DFT results

formula & symmetry & functional & cell volume per atom [A^3/atom] \\
\hline
Mo4S5Se3 & Pm & PBE+D3(BJ) & 18 \\